Simulation summary

| crystal | symmetry | system | theory | remark | result |
|---|---|---|---|---|---|
| triclinic Zr3Nb5C4N4 | P1 | neutral Zr-site vacancy (V_Zr) (next to 4 C and 2 N), 32 atoms per supercell | r2SCAN+SOC | - | DOS near E_F (about ±0.4 eV) 0.330 states/eV per atom |
| rhombohedral V2Mo2Al3 | R-3m | - | PET-OMAD-S (machine-learned potential) | - | bulk modulus B 171 GPa |
| monoclinic Ta2NbSbO10 | Pm | - | PBEsol | - | Debye temperature from elastic wave velocities 267.1 K |
| monoclinic In3Ga3N4As2 | Cm | neutral In-site vacancy (V_In) (next to 1 As and 3 N), pure-element reservoirs, 36-atom supercell | PBEsol | - | E_f -0.05 eV |
| hexagonal Sc4C2SSe | P-6m2 | P dopant on a C site (P_C), 1 in every 8 substituted | N12 | doubtful: it includes the strain energy of another functional's geometry | energy of substitution -1.68 eV |
| hexagonal Mg5Zn | P-6m2 | (11-20)-oriented surface, thickness t = 6.3 Å | r2SCAN+D3(BJ) | doubtful: it includes the strain energy of another functional's geometry | surface formation energy 0.93 J/m² |
| rhombohedral TlO3Cl | R3m | - | HSE12 | - | directionally averaged hole effective mass (harmonic mean) 1.258 m_0 |
| orthorhombic MgPt4Ni2Pd2 | Imm2 | - | BLYP | - | DOS near E_F (about ±0.4 eV) 1.185 states/eV per atom; spin polarization near the Fermi level -15.10 %; largest on-site spin moment 0.393 μB |